Computed values

formula, case, functional, remark, TS Ru···C distance (bond cleavage) [angstrom], modulus of the imaginary harmonic frequency of the transition structure on a rigid slab [cm^-1], Bader charge on the adsorbate in the transition state (net) [e], ZPVE correction to the forward barrier height [eV]
reaction Ru(CH2CHCHCH2)(PhEt)* → Ru(PhEt)* + CH2CHCHCH2* on Ru(0001) precovered with 1.3 PhEt per nm², "1.59 nm² cell, PhEt: ethylbenzene", rev-vdW-DF2, "the barrier may be far too high, as the path may not begin at the reactant's lowest pose; DFT didn't follow the whole path", 3.09, 58, -0.94, -0.07